First-principles data

orthorhombic Cu3S2Se2V (#35) / DFT (r2SCAN) / zz component of the S electric-field-gradient tensor in its principal axis system -2.47 ×10²¹ V/m² / electric field gradient asymmetry η at the sulfur nucleus 0.05 / absolute value of eQV_zz/h at the sulfur nucleus 4.14 MHz / highest pure quadrupole resonance frequency of sulfur 2.07 MHz
ScCoRu2C (P4/mmm) / DFT (r2SCAN) / Sc-3d N(EF) per eV per Sc atom 0.080 / Co-3d N(EF) per eV per Co atom 0.51 / Ru-4d N(EF) per eV per Ru atom 0.62 / C-2p N(EF) per eV per C atom 0.040
monoclinic CuF6Sn (#15) / r2SCAN+U / enthalpy of formation -2.40 eV/atom
HfTiC (P3m1) / DFT (r2SCAN) / mean Bader charge on hafnium atoms 0.94 e / mean Bader charge on titanium atoms 1.24 e / mean Bader charge on carbon atoms -2.18 e
hexagonal BaNi (#194) / r2SCAN+rVV10 / Ba 5p PDOS per atom integrated over occupied states 6.0 / barium 5p band centre (filled states only, Fermi level at zero) -14.01 eV / Ni 3d PDOS per atom integrated over occupied states 9.0 / nickel 3d band centre (filled states only, Fermi level at zero) -1.72 eV
hexagonal As4Co6Sr (#187) / DFT (r2SCAN) / density of states at the Fermi level 0.57 per eV per atom
triclinic Mo6NiSe8 (#1) / DFT (r2SCAN) / Ni 3d PDOS per atom integrated over occupied states 8.8 / nickel 3d band centre (filled states only, Fermi level at zero) -1.81 eV / Mo 4d PDOS per atom integrated over occupied states 5.2 / molybdenum 4d band centre (filled states only, Fermi level at zero) -2.59 eV / Se 4p PDOS per atom integrated over occupied states 4.4 / selenium 4p band centre (filled states only, Fermi level at zero) -3.52 eV
tetragonal Bi2Hf4V (#140) / DFT (r2SCAN) / mean Bader charge on hafnium atoms 0.94 e / mean Bader charge on vanadium atoms -1.21 e / mean Bader charge on bismuth atoms -1.27 e
LiMgPaS4 (Imma) / DFT (r2SCAN) / convex hull distance ΔE_hull 15 meV per atom / cohesive energy Ec 4.78 eV/atom / crystal density 4.06 g/cm^3 / formation energy with SOC -1.717 eV/atom
orthorhombic CoLa4LiO8 (#65) / r2SCAN+U / C44 81.1 GPa / C55 96.7 GPa / C66 79.8 GPa
monoclinic S3SnSr2 (#15) / hybrid DFT (HSE06) / computed band gap 2.57 eV
Cs4TlI5 (I4) / r2SCAN with spin–orbit coupling / magnitude of the valence-band spin splitting 2 meV / SOC-induced conduction-band spin splitting 3 meV